First-principles data

Calculations on rhombohedral Hg3Sc2S6 (mercury scandium sulfide) in R-3 with r2SCAN+rVV10, with faces that a learned potential relaxed and DFT didn't yield a 5 nm particle formation energy from slabs optimized with a machine learning potential rather than DFT of -0.892 eV per atom.

With PBEsol, with faces that a learned potential relaxed and DFT didn't, we obtain for orthorhombic ZrSnO4 (zirconium tin oxide) in P2_12_12 a 5 nm particle formation energy from slabs optimized with a machine learning potential rather than DFT of -2.416 eV per atom.

With r2SCAN, with faces that a learned potential relaxed and DFT didn't, we obtain for alpha-Gd2S3 a 5 nm particle formation energy from slabs optimized with a machine learning potential rather than DFT of -2.187 eV per atom.

With r2SCAN, with faces that a learned potential relaxed and DFT didn't, we obtain for tetragonal Ti2O (titanium oxide) in P4_2/mnm (face: (0 0 1)) a 5 nm particle formation energy from slabs optimized with a machine learning potential rather than DFT of -1.720 eV per atom.